First-principles data

At the B3LYP-D4/C-PCM level, the aqueous SiH₂(SiH₃)–Cl + H2O reaction (Si–Cl cleavage, cluster model of Si following a halogen etch) (3 further explicit waters, in pure water, associative path) (remark: this method missed its lab check; rough, as its top isn't a saddle) shows a G(top) − G(bottom) at 25 °C for the two points that set the ωB97M-V barrier of 25.7 kJ/mol. At the B3LYP-D4/C-PCM level, the Si–N scission of a water-solvated silicon nitride cluster (Si(OH)₃-NHSi(OH)₃) by HF in combination with the H₃O⁺ cation (3 further explicit waters, etchant at 1 mol/L, its parts already together, associative path) (remark: this method missed its lab check; ωB97M-V's Si-N barriers are far below those from measured etch rates) shows a G(top) − G(bottom) at 25 °C for the two points that set the ωB97M-V barrier of 16.3 kJ/mol. According to B3LYP-D4/C-PCM, the aqueous cleavage of the Si-H bond of Si-H at a corner of a ten-atom cage cut from silicon and capped with H, as on a (111) face (a cluster model of silicon) by F⁻ (3 further explicit waters, etchant at 1 mol/L, associative path) (remark: this method missed its lab check) has a G(top) − G(bottom) at 25 °C for the two points that set the ωB97M-V barrier of 157.0 kJ/mol. At the B3LYP-D4/C-PCM level, Si-H bond cleavage in SiH(GeH₃)₂-H (a cluster model of SiGe) by F⁻ in aqueous solution (3 further explicit waters, etchant at 1 mol/L, associative path) (remark: this method missed its lab check) shows a G(top) − G(bottom) at 25 °C for the two points that set the ωB97M-V barrier of 129.8 kJ/mol. According to B3LYP-D4/C-PCM, Si-N bond scission by aqueous H₃PO₄ in SiF₃-NH₂ (a model cluster for Si3N4) (3 further explicit waters, etchant at 1 mol/L, associative path) (remark: this method missed its lab check; another path, with a much lower barrier, may be taken instead; ωB97M-V's Si-N barriers are far below those from measured etch rates) has a G(top) − G(bottom) at 25 °C for the two points that set the ωB97M-V barrier of 70.7 kJ/mol. According to B3LYP-D4/C-PCM, Si-H bond oxidation by aqueous HO₂⁻ (SiGe cluster model Si(GeH₃)₂(SiH₃)-H) (3 further explicit waters, etchant at 1 mol/L, multistep oxidation) (remark: this method missed its lab check) has a G(top) − G(bottom) at 25 °C for the two points that set the ωB97M-V barrier of 89.3 kJ/mol. According to B3LYP-D4/C-PCM, the aqueous cleavage of the Si-C bond of Si(OH)3-CH2SiH3 (a cluster model of SiC or SiCO) by OH⁻ (2 further explicit waters, etchant at 1 mol/L, associative path) (remark: this method missed its lab check) has a G(top) − G(bottom) at 25 °C for the two points that set the ωB97M-V barrier of 124.4 kJ/mol. At the B3LYP-D4/C-PCM level, the wet-etch step in which aqueous F⁻ breaks the Si-H bond on silicon (modeled as the cluster SiH(SiH₃)₂-H) (1 further explicit water, etchant at 1 mol/L, associative path) (remark: this method missed its lab check; with so few waters the separated reactants lie too high, so the etchant seems too reactive) shows a G(top) − G(bottom) at 25 °C for the two points that set the ωB97M-V barrier of 88.5 kJ/mol.